DFT results

| formula | symmetry | system | functional | remark | result |
|---|---|---|---|---|---|
| RaAlInTe<sub>4</sub> | I222 | uniaxial strain ∥ [100]: +2.4%, transverse dimensions constant | HSE06 | - | mean distance to the closest neighbouring atom 2.826 Å; shortest Ra–neighbor distance in the first coordination shell 3.728 Å; distance from radium to the furthest atom in its first coordination sphere 3.758 Å |
| KNa<sub>2</sub>LaI<sub>6</sub> | R3 | +0.5% equibiaxial strain in (0001) | r2SCAN | - | lowest ω<sub>opt</sub>(Γ) (< 0 if imaginary) 31.47 cm-1; average electronic part of the relative permittivity 3.220; isotropically averaged refractive index n(λ → ∞) 1.794; extraordinary minus ordinary refractive index 0.000 |
| Ba2CaSeO6 | Fm-3m | - | PBEsol | - | mean atomic volume 13.6 Å^3/atom |
| BaLaZn4 | P6/mmm | - | r2SCAN | doubtful | e-ph resistivity at 300 K (I ∥ ab) 91.12 micro-ohm cm; phonon-limited resistivity along the c axis at 300 K 552.4 micro-ohm cm; electron-phonon coupling strength λ 2.619; mean free path l<sub>e</sub> of conduction electrons at 300 K 1.874 nm |
| Mg<sub>5</sub>OTe<sub>4</sub> | I-4m2 | - | r2SCAN | - | mass density 3.971 g cm⁻³; mean distance to the closest neighbouring atom 2.584 Å; cell parameter a 4.316 Å; lattice parameter c 29.09 Å; ⟨d⟩ from the O site to its 4 NNs 2.169 Å |
| Y<sub>3</sub>RhGa<sub>3</sub>Si<sub>2</sub> | P-62m | - | PBEsol | - | bulk resistivity at room temperature 33.1 micro-ohm cm |
| BaSb<sub>2</sub>Bi | C2/m | - | PBEsol | - | D(E) averaged from about 0.4 eV below to about 0.4 eV above E<sub>F</sub> 0.313 states/eV per atom; maximum zone-centre phonon frequency ω<sub>max</sub> of the modelled cell 154.1 cm-1 |
| TiPS | P4/nmm | - | HSE06 | - | calculated E<sub>g</sub> 0.00 eV |
| HfSb<sub>2</sub> | I4/mcm | - | PBEsol | doubtful | e-ph resistivity at 300 K (I ∥ ab) 59.78 micro-ohm cm; phonon-limited resistivity along the c axis at 300 K 53.57 micro-ohm cm; electron-phonon coupling strength λ 0.152; mean free path l<sub>e</sub> of conduction electrons at 300 K 15.67 nm |
| Li7TaO6 | R3 | -2.25% biaxial strain in the (11-20) plane | PBEsol | - | lowest ω<sub>opt</sub>(Γ) (< 0 if imaginary) 175.3 cm-1; average electronic part of the relative permittivity 3.490; isotropically averaged refractive index n(λ → ∞) 1.868 |
| Fr<sub>2</sub>CuAgTiTe<sub>4</sub> | C222 | - | mBEEF | - | directionally averaged hole effective mass (harmonic mean) 0.628 mₑ |
| HfAl2Si | Cmcm | - | PET-MAD-S 1.6 (machine-learned potential) | - | mean atomic volume 16.4 Å^3/atom |